Task: estimate the HSE06 result for CrWSi$_4$ (F222) (remark: doubtful: the cell and its end members may not have kept one structure).
Answer: enthalpy of mixing ΔH$_{mix}$ from the Fddd end members CrSi$_2$ and WSi$_2$ 28.43 meV atom⁻¹